First-principles data

DFT-r2SCAN gives CoSi₂ (No. 225) (fluorite, sheared on the (001) plane in the [100] direction, all other stresses relaxed to zero) (remark: not checked against measurements; approximate; only a few wavevectors were tested) a Cauchy stress at the first lattice instability (soft-phonon type) of 6.83 GPa and a critical engineering shear strain γ_c for the first lattice instability of 8.7 %.
rev-vdW-DF2 gives an ordered monolayer of the alkyne C10H18 (R-C≡CH → RCC* + ½ H2, R = octyl) on pristine TiN(100) (Γ = 3.74 molecules nm⁻², 1/cell) (remark: this kind of calculation missed its lab check) a SAM thickness (uncoated surface's top atom to molecules' top atom, H atoms excluded) of 9.8 angstrom.
PBE0-D3(BJ)//ωB97X-D3(BJ) predicts that gaseous HfCp(NH2)3 (name: triamido(cyclopentadienyl)hafnium) (remark: not checked against measurements) has an IE_v of 8.17 eV and an adiabatic ionisation energy of 7.63 eV.
transition-state theory on ωB97M-V//r2SCAN+rVV10 gives the reaction O-[C3H9Si]* + Ta(NtBu)(NMe2)3 → O-Ta(NtBu)(NMe2)2* + [C3H9Si]NMe2 (Ta(NtBu)(NMe2)3 = (tert-butylimido)tris(dimethylamido)tantalum) at a full inhibitor layer of (dimethylamino)trimethylsilane (bound by SiMe3(NMe2) + H* → SiC3H9* + C2H7N; 0.7 per nm²) on model SiOCH: methylated a-SiO₂, 2.8 Si-CH₃ nm⁻², 1.4 OH nm⁻² (at a gas pressure of 10 Pa, in a 1.45 nm² simulation cell) (remark: not checked against measurements; from a constrained structure, not a true saddle; one patch of a glass that a learned potential made; the slab may have a lower form; with estimated vibrations) a log10 of the site-normalised net rate (s⁻¹) at 150 °C, parallel reactions not considered of -11.2, a log10 of the site-normalised net rate (s⁻¹) at 250 °C, parallel reactions not considered of -9.7 and a log10 of the site-normalised net rate (s⁻¹) at 350 °C, parallel reactions not considered of -8.6.